intermetallic Sc14ZrAl (Amm2, #38)
functional: DFT (r2SCAN)
intraband plasma frequency: 1.05 eV
√⟨v_F²⟩: 1.04 ×10⁵ m/s
ρλ: 51.2 ×10⁻¹⁶ Ω m²
min. plasma freq.: 0.96 eV
largest principal plasma frequency: 1.18 eV
product of bulk resistivity and mean free path (ρ_0λ) along the optimal axis: 40.3 ×10⁻¹⁶ Ω m²

barium neptunium titanium oxide (Ba3NpTi2O9) (P-3m1, #164)
functional: DFT (r2SCAN)
splitting between the top valence band and the next same-spin band: 0.00 eV